Computed values

Q: What does r²SCAN on r²SCAN+rVV10 geometries give for a surface Hf atom (bonded to 5 O, and to O of the adsorbate; 0.9 Å below the adsorbate-free surface's top heavy atom) beside intact adsorbed EtOH on pristine monoclinic HfO2(001) (surface concentration Γ = 0.95 nm⁻²) (remark: the surface is metastable, as it has a lower form; at best metastable, as a reacted form is lower)?
A: The ground-state Bader charge of Hf is 2.61 e and the final-state partial charge on Hf from Bader analysis, including the charge of the core hole is 2.75 e.